Calculated properties

rSCAN gives cubic Ga$_3$BN$_4$ (P$\bar{4}$3m, #215) (remark: doubtful: it includes the strain energy of another functional's geometry) a ΔH$_{mix}$ relative to GaN (F$\bar{4}$3m) and BN (F$\bar{4}$3m) of 219.8 meV per atom.